DFT results

When a two-dimensional structure of ordered GeAs$_{0.5}$P$_{0.5}$ is calculated with DFT (PBE), the mixing energy relative to isostructural GeP and GeAs sheets is 3.35 meV atom⁻¹.
When a two-dimensional structure of WSSe is calculated with DFT (PBEsol) (remark: doubtful), the ionization potential is 5.1 eV.
We ran DFT (PBE) on cubic BaF$_{2}$ and found that its unit cell dimension a is 6.272 Å. Measurements on BaF2 (Fm-3m) find a = 6.2 Å (fluorite type).
We ran r2SCAN meta-GGA on the (001) surface plane of scheelite-type AgReO$_{4}$ (film thickness 14.5 Å) and found that its ionization potential is 7.4 eV.